Simulation summary

r2SCAN+rVV10 predicts that a freestanding HfO₂ membrane with (001) faces and 6 cation layers, derived from the tetragonal P42/nmc polymorph (Miller indices referred to a 3.6 × 3.6 × 5.2 Å cell, clean surface) (remark: the same calculation in HSE06 missed its lab check; the k-mesh can miss a band edge) has an ionization energy from the bulk VBM averaged over both surfaces of 8.31 eV.

HSE06 on r2SCAN+rVV10 geometries gives a free-standing (001) film of 8 cation layers cut from polar orthorhombic (Pca21) ZrO2 (polar axis c, with 2 × (O replaced by 2 F) on each face per 27 Å² cell, faces named by its polarization as cut) (remark: not checked against measurements; the film left that phase as it relaxed, and what it became depends on the search; the k-mesh can miss a band edge) an ionization energy at the positive polar face of 8.65 eV, an ionization energy of the negative polar surface of 8.64 eV, an EA of the positively polarized surface of 3.11 eV, an electron affinity (negative polarization face) of 3.10 eV and a calculated E_gap (counting any surface states) of 5.5 eV.

r2SCAN+rVV10 gives a free-standing (1̄01) slab of monoclinic (P21/c) Hf₀.₅Zr₀.₅O₂ with 4 cation layers (plane-by-plane Hf/Zr ordering, uncovered surfaces) (remark: not checked against measurements; the film left that phase as it relaxed, and what it became depends on the search; the k-mesh can miss a band edge) an IP (average of both sides) of 6.64 eV, an electron affinity averaged over both surfaces of 2.21 eV and a calculated E_gap (counting any surface states) of 4.4 eV.